Simulation summary

r²SCAN+rVV10 gives single In atom on freestanding 1H-MoS<sub>2</sub> monolayer with two adjacent S vacancies in the top S layer (as adsorbed, bottom-side approach) a Bader charge on the In atom of 0.72 e, a Hirshfeld magnetic moment of In of 0.00 Bohr magnetons, a total magnetisation of 1 Bohr magnetons and a nearest-neighbor In–S distance of 2.85 Å.